formula	system	method	remark	result
SiO<sub>2</sub> film on the Si(001) substrate in model 3	Si atom (bonded to 1 F at 1.61 Å and 3 Si at 2.31 to 2.37 Å; bonded to the added F; 0.9 Å into the Si from the interface) at a Si dangling bond (backed by three Si, a centre of the Pb family) with added F (charge 0; 0.5 Å into the Si from the interface) in a stack	PBEsol ΔSCF on HSE06 geometries	atoms' shifts narrowly missed their lab check; one small model of the interface; the frozen core made Si's shifts 12% too large in test molecules	E<sub>B</sub>(Si 2p, with defect) − E<sub>B</sub>(Si 2p, same atom without defect) 0.89 eV; Si 2p core-level shift in the initial-state approximation, with respect to the same atom in the absence of the defect 0.80 eV; core-hole screening contribution to the Si 2p shift with respect to the same atom in the absence of the defect 0.09 eV
Si	Au-Si pair (Au<sub>Si</sub>–Si<sub>i</sub>), charge -1, atom: Si with 1 Au at 2.29 Å and 3 Si at 2.32 Å, 2.3 Å from the defect	r2SCAN ΔSCF	such values missed their lab check; one k-point can split like atoms by about 0.3 eV; the frozen core may make Si's shifts 10 to 20% too large	Si 2p core-level shift (CLS) referenced to the ideal bulk crystal -0.90 eV; initial-state Si 2p binding-energy shift with respect to the pristine crystal -0.88 eV; final-state contribution to the Si 2p core-level shift relative to the perfect crystal -0.02 eV
SiO<sub>2</sub>/4H-SiC structure with polar interfaces	Si atom (bonded to 3 O at 1.59 to 1.77 Å and 1 C at 1.87 Å; 2.5 Å from the defect's centre; 1.0 Å into the amorphous SiO2 from the interface at the C face (000-1) of 4H-SiC) at interstitial C (charge +2; 1.9 Å into the amorphous SiO2 from the interface at the C face (000-1) of 4H-SiC) in a stack	HSE06 ΔSCF	atoms' shifts narrowly missed their lab check; one small model of the interface; the frozen core made Si's shifts 12% too large in test molecules; includes this model's interface dipole	Si 2p CLS vs. the mean BE inside defect-free 4H-SiC 4.21 eV